Crystal & Case & Functional & Remark & Ground-state Bader charge of O [e] & Bader charge of O with the core hole (hole charge included) [e] \\
\hline
hydroxylated α-cristobalite SiO₂(101) (single silanols, 4.9 OH/nm²) & surface O atom (bonded to H and Si, and to Ir of the adsorbate; level with the adsorbate-free surface's top heavy atom) beside the adsorbed product of the step O-H* + Ir(EtCp)(cod) → O-Ir(cod)* + EtCpH (cod = 1,5-cyclooctadiene), adsorbed at an areal density of 0.61/nm² & r2SCAN on r2SCAN+rVV10 geometries & the product may have lower forms & -1.38 & -0.87 \\
bare α-Al2O3(0001) & surface O atom (bonded to 2 Al, and to Si of the adsorbate; 0.4 Å above the adsorbate-free surface's top heavy atom) beside intact adsorbed SiHCl3, coverage 0.73 per nm² & r2SCAN on r2SCAN+rVV10 geometries & at best metastable, as a reacted form is lower; a bond of the surface opens & -1.65 & -0.96 \\